Calculated properties

a free-standing (100) film of 8 cation layers cut from tetragonal (P42/nmc) Hf0.5Zr0.5O2, indexed on a 3.6 × 3.6 × 5.2 Å cell, Hf and Zr in alternate planes, bare | r2SCAN+rVV10 (remark: not checked against measurements; it may have no barrier to the lower form; only metastable) | surface energy (mean of both faces) 1.90 J m-2 | energy with respect to the bulk monoclinic (P21/c) phase 644.7 meV per cation | E_rel with respect to the lowest minimum located for this film 86 meV per cation